First-principles data

[HSE06] wurtzite GaN in P63mc, Ca on Ga's site next to Sc on Ga's site, charge +1, spin 1, about Cs symmetry, nucleus: Ga with 4 N at 1.93 to 1.95 Å, 4.66 Å from the atom with the most spin, mean of 2 alike (remark: the isotropic part lacks core polarization): isotropic ⁶⁹Ga hyperfine coupling a = -5.58 MHz, axial ⁶⁹Ga hyperfine coupling b (A∥ = a + 2b) = 1.63 MHz